Simulation summary

Crystal; Symmetry; System; Theory; Remark; Result
SrSiF6; R-3m; -; the Bethe-Salpeter equation (on r²SCAN's bands); -; "BSE-calculated electron–hole binding energy of the lowest-lying spin-singlet exciton 1.556 eV; exciton singlet–triplet splitting 326.2 meV; lowest bright exciton oscillator strength for optimally polarised light 14.0 per nm³; total oscillator strength per unit volume of the lowest-energy bright exciton 9.31 per nm³; energy spacing from the lowest singlet exciton (S1) to the first nondark one 728 meV; energy of the first bright exciton relative to the lowest singlet exciton 728 meV"
Gd₃ScO₆; No. 36; -; Boltzmann equation in the hybrid HSE06; without scattering by spins; "max/min LTC anisotropy at 300 K (DFT-HSE06 + BTE) 1.49; smallest principal value of the HSE06 BTE lattice thermal conductivity tensor at 300 K 2.81 W/m·K; average lattice thermal conductivity at 300 K (HSE06) 3.34 W/m·K"
NaAlTe₂; No. 122; -; HSE06; -; computed band gap Eg 3.09 eV
Zr₃SiO₈; No. 121; -; LDA; -; bulk modulus B0 240 GPa
NaFeAlH₆; No. 149; -; r²SCAN+rVV10; -; volume 8.7 Å^3/atom
ScMo; No. 129; -; G₀W₀@r²SCAN; -; "hot-electron lifetime at 2 eV (G0W0) 5.5 fs; λ_IMFP of electrons at an energy of 2 eV (G0W0) 1.5 nm; λ_IMFP of electrons at an energy of 5 eV (G0W0) 0.4 nm; inelastic lifetime τ of 2 eV holes in the G0W0 approximation 3.9 fs; inelastic scattering length of holes at 2 eV in the G0W0 approximation 0.9 nm"
BaBS₃; No. 1; (101) face; r2SCAN; -; surface energy γ 0.36 J m-2
KSbS₂; No. 14; (021) face; r²SCAN+rVV10; -; surface energy γ 0.31 J m-2
SrUO2(SeO3)2; P-1; -; the Bethe-Salpeter equation (on r²SCAN's bands); -; "BSE-calculated electron–hole binding energy of the lowest-lying spin-singlet exciton 1.675 eV; exciton singlet–triplet splitting 928.8 meV; energy spacing from the lowest singlet exciton (S1) to the first nondark one 603 meV"
SmCuSb2; P4/nmm; (102) surface; PBEsol; -; surface energy γ 0.88 J m-2
β-nickel oxalate; -; (011) face; r²SCAN+U; -; ionization potential (IP) 7.50 eV
Sc₄AsS₃; No. 139; -; isotropic Eliashberg theory in r²SCAN; -; superconducting Tc within the isotropic approximation to Eliashberg theory 1.6 K
FeCo3Al2; P4/mmm; (001) surface; r²SCAN+rVV10; -; surface energy γ 2.93 J m-2
wurtzite-stannite Cu₂CdSiS₄; -; -; an optimally tuned hybrid (PBE-based); -; "optimally tuned short-range exact-exchange fraction 25.5 %; WF spread Ω for the orbital used to tune the hybrid 3.96 Å²"
YAP (yttrium orthoaluminate); -; -; AMSET (on r²SCAN's bands); -; "electron drift mobility in the photodiode 13.9 cm²/Vs; μp in the photodiode 7.8 cm²/Vs"
Ho₂MnOs₃; No. 166; -; r2SCAN; -; "theoretical density 14.97 g/cc; energy above the lowest-energy combination of other phases 12 meV atom⁻¹; DOS at the Fermi level 0.82 per eV per atom"